Simulation summary

* Al1 Ca2 Pd4 Sn3 in P-4m2: r2SCAN meta-GGA mean Bader basin volume (Ca) 14.8 Å³, mean Bader basin volume (Pd) 25.3 Å³, mean Bader basin volume (Al) 11.9 Å³, mean Bader basin volume (Sn) 23.8 Å³
* Cu1 Li1 O6 Ru2 in Cm: r2SCAN meta-GGA nearest neighbours (Ru–O) 1.88 Å, nearest neighbours (Cu–O) 1.89 Å, nearest neighbours (Li–O) 2.02 Å
* Cu1 Hf1 Ti1 in P4/nmm: r2SCAN meta-GGA nearest neighbours (Ti–Cu) 2.65 Å, nearest neighbours (Hf–Cu) 2.87 Å
* VRhPt14 in P4/mmm: r2SCAN meta-GGA site moments (V) -1.43 μB, site moments (Rh) 0.67 μB
* C3 La2 Mo1 W1 in Cm: r2SCAN meta-GGA states at Fermi level with spin-orbit coupling 0.31 per eV per atom
* Ca1 Ge2 Pt1 in Immm: r2SCAN meta-GGA nearest neighbours (Ge–Ge) 2.41 Å, nearest neighbours (Pt–Ge) 2.50 Å, nearest neighbours (Ca–Ge) 3.02 Å, nearest neighbours (Ca–Pt) 3.24 Å
* Ag2 Al2 Ba1 in I4/mmm: r2SCAN meta-GGA interband ε2 (3 eV) 7.5, interband ε2 (5 eV) 3.8
* Ga4 La1 Pd1 in Cmcm: r2SCAN meta-GGA states at the Fermi level 0.30 per eV per atom
* Lu1 Mg1 Rb1 Te3 in P2_1/m: r2SCAN+rVV10 theoretical least direct gap with spin-orbit coupling 1.73 eV
* Gd3 Nb1 O4 S3 in Pna2_1, 155Gd Mössbauer spectrum: r2SCAN meta-GGA mean isomer shift against a source in SmPd3 0.57 mm/s
* Co1 Fe14 Si1 in Cmmm: r2SCAN meta-GGA log moment slope with log volume 0.62, hydrostatic bulk modulus 177 GPa
* Ca2 Ir1 O6 Sn1 in P2_1/c: r2SCAN meta-GGA electrons per atom (filled shells, O 2p) 5.1, band centre from the valence band top (filled shells, O 2p) -3.78 eV
* Ca2 Fe1 O6 Ta1 in P2_1/m: r2SCAN+U electron mass (at 4° from a) 2.3 m_e, electron mass (at 4° from the normal to the ab plane) 15 m_e
* Mg4 Pd1 Pt2 in R-3m: r2SCAN meta-GGA states at the Fermi level 0.30 per eV per atom
* C3 Cs1 N3 O1 in P2_1/c: r2SCAN meta-GGA field gradient Vzz (Cs) 3.73 ×10²¹ V/m², field gradient's asymmetry (Cs) 0.42, quadrupole coupling size (Cs) 0.309 MHz, highest NQR line (Cs) 0.065 MHz, field gradient Vzz (O) -22.8 ×10²¹ V/m², field gradient's asymmetry (O) 0.51
* C2 Cu1 Ga1 Mn4 in P-6m2: r2SCAN meta-GGA resistivity times mean free path along worst axis 113 ×10⁻¹⁶ Ω m²